Within DFT (LDA), the In$_\text{Au}^{0}$ defect in TiAuIn$_2$ intermetallic (#123) (32-atom supercell, elemental reference states) (remark: doubtful: it includes the strain energy of another functional's geometry) is found to have a formation energy of 0.38 eV.
The Va$_\text{Se}^{0}$ defect (site 1 of 4) in vanadium molybdenum niobium selenide VMo$_2$NbSe$_8$ (#187) (36-atom supercell, elemental reference states) was studied in DFT-HSE06 (remark: doubtful: it includes the strain energy of another functional's geometry), where its formation energy equals 3.34 eV.
The Va$_\text{Rh}^{0}$ defect (site 3 of 3) in V$_3$Rh$_5$ intermetallic (#38) (32-atom supercell, Rh-rich conditions) was studied in MACE-MPA-0 (machine-learned potential), where its formation energy equals 2.61 eV.
The V$_\text{S}^{0}$ defect (site 1 of 5) in MgZn$_5$S$_5$Te (#156) (48-atom supercell, elemental reference states) was studied in DFT-HSE06 (remark: doubtful: it includes the strain energy of another functional's geometry), where its formation energy equals 4.05 eV.
The Se$_\text{Te}^{0}$ defect in ordered ScTe$_{0.5}$Se$_{0.5}$ (#187) (48-atom supercell, elemental reference states) was studied in DFT (LDA) (remark: doubtful: it includes the strain energy of another functional's geometry), where its formation energy equals -0.60 eV.
The P$_\text{In}^{0}$ defect (site 4 of 6) in In$_3$PSb$_2$ (#156) (36-atom supercell, elemental reference states) was studied in PET-OMAD-S (machine-learned potential), where its formation energy equals 1.85 eV.
Within r²SCAN+D3(BJ), the V$_\text{Se}^{0}$ defect (site 4 of 5) in hafnium zirconium tin selenide Hf$_2$ZrSn$_2$Se$_{10}$ (#164) (45-atom supercell, elemental reference states) is found to have a formation energy of 3.50 eV.
The P$_\text{Cu}^{0}$ defect (next to 10 Cu and 2 P) in copper phosphide Cu$_8$P (#139) (27-atom supercell, P-rich conditions) was studied in PET-OMAD-S (machine-learned potential), where its formation energy equals 0.04 eV.
Within PET-OMAD-S (machine-learned potential), the N$_\text{i}^{0}$ defect in hafnium tantalum nitride HfTa$_5$N$_6$ (#164) (48-atom supercell, elemental reference states) is found to have a formation energy of 3.05 eV.
Within r²SCAN+rVV10, the V$_\text{Te}^{0}$ defect (site 4 of 9) in Bi$_2$InSb$_3$Te$_9$ (#156) (45-atom supercell, elemental reference states) is found to have a formation energy of 1.88 eV.
A neutral Al vacancy in PtPdAl (Pnma) (24-atom cell, from the pure elements) was studied in DFT-PBEsol, where its formation energy equals 3.33 eV.
Within DFT-r2SCAN, the Sb$_\text{Mn}^{0}$ defect in lithium manganese antimonide LiMnSb (#129) (24-atom supercell, elemental reference states) is found to have a formation energy of 2.39 eV.
Within PET-OMAD-S (machine-learned potential), the Sn$_\text{Zn}^{0}$ defect in Ca$_4$ZnSn$_2$ intermetallic (#166) (28-atom supercell, elemental reference states) is found to have a formation energy of 0.01 eV.
Within DFT-HSE06, the O$_\text{i}^{0}$ defect in Mg$_2$YAg intermetallic (#63) (32-atom supercell, elemental reference states) (remark: doubtful: it includes the strain energy of another functional's geometry) is found to have a formation energy of -4.84 eV.
Within DFT-HSE06, the V$_\text{Ta}^{0}$ defect in Be$_{17}$Ta$_2$ intermetallic (#166) (38-atom supercell, Be-rich conditions) (remark: doubtful: it includes the strain energy of another functional's geometry) is found to have a formation energy of 1.84 eV.
A neutral Te vacancy in Ag2ZnSiTe4 (I-42m) (32-atom cell, from the pure elements) was studied in PET-OMat-S (machine-learned potential), where its formation energy equals 1.90 eV.